Within hybrid DFT (HSE06), an O vacancy with added S near the interface of amorphous SiO2 on amorphous InGaZnO4 (0.3 Å into the amorphous SiO2 from interface 1) (remark: one site in one model; the passivant doesn't stay bonded at the defect; its depth differs with its charge; this method missed its lab check) is found to have a one third of the trace of the 33S hyperfine tensor A, atom with the most spin, charge state +5 of 41.0 MHz.